{"formula": "monoclinic LiLaO2", "sg": "P21/c", "xc": "r2SCAN", "mean surface energy of the equilibrium morphology [J m-2]": 0.83, "Wulff area fraction of the main facet family [%]": 33, "ECS flatness": 1.02, "elongation of the crystal's equilibrium form": 1.07, "sphericity Ψ of the equilibrium particle shape": 0.91, "ΔE_f (5 nm particle) [eV/atom]": -2.945}
{"formula": "Ti4TaN4", "sg": "I4/m", "case": "face: (0 0 1)", "xc": "r2SCAN", "mean surface energy of the equilibrium morphology [J m-2]": 1.74, "Wulff area fraction of the main facet family [%]": 65, "ECS flatness": 1.08, "elongation of the crystal's equilibrium form": 1, "sphericity Ψ of the equilibrium particle shape": 0.81, "ΔE_f (5 nm particle) [eV/atom]": -1.525}